diffusive transport of lead in the bulk of rhodium was studied in DFT-r2SCAN (remark: this method missed its lab check), where its energy of the substitutional Pb above the most stable state of Pb there equals 0.00 eV and its energy of the pair of substitutional Pb and a vacancy on Rh sites above the most stable state of Pb there equals 1.30 eV.